Computed values

Within r2SCAN, the (103) face of Mg₃Hf₂TiPt₆ intermetallic in No. 139 is found to have a workfunction of 4.0 eV.
Within r2SCAN, the (310) surface of MoRe2B6 in Cmcm is found to have a workfunction of 4.6 eV.
Within r2SCAN, the (112) face of molybdenum technetium silicide Mo₂TcSi in No. 131 is found to have a workfunction of 4.3 eV.
the C15 KBi₂(111) surface was studied in r2SCAN, where its workfunction equals 2.6 eV.
Within r2SCAN, the (111) face of yttrium germanide Y₅Ge₆ in No. 65 is found to have a workfunction of 3.8 eV.
Within r2SCAN, the (001) face of tantalum oxide Ta₆O in No. 2 is found to have a workfunction of 4.5 eV.
the Hf₂CN(101̄4) surface in No. 166 was studied in r2SCAN, where its workfunction equals 2.7 eV.
Within r2SCAN, the (022̄1) face of strontium osmium platinum antimonide SrOs₃PtSb₁₂ in No. 148 is found to have a workfunction of 4.4 eV.
Within r2SCAN, the (100) face of lithium copper antimonide LiCuSb in No. 216 is found to have a workfunction of 4.3 eV.
The (101) face of rhodium telluride Rh₂Te in No. 62 was studied in PBEsol, where its workfunction equals 4.5 eV.
The (010) face of samarium nickel hydride SmNiH₃ in No. 63 was studied in r2SCAN, where its workfunction equals 2.8 eV.
the Sc₂O₂Te(0001) surface in No. 164 was studied in r2SCAN, where its workfunction equals 4.9 eV.
The (110) face of zinc scandium nitride ZnSc₆N₄ in No. 139 was studied in r2SCAN, where its workfunction equals 2.9 eV.
The (202̄1) face of TiV₂ intermetallic in No. 164 was studied in r2SCAN+rVV10, where its workfunction equals 3.6 eV.
Within r2SCAN+rVV10, the (001) face of hafnium telluride HfTe₃ in No. 11 is found to have a workfunction of 5.0 eV.
Within PBEsol, the (011̄2) face of lithium indium germanide Li₂In₃Ge₃ in No. 164 is found to have a workfunction of 3.9 eV.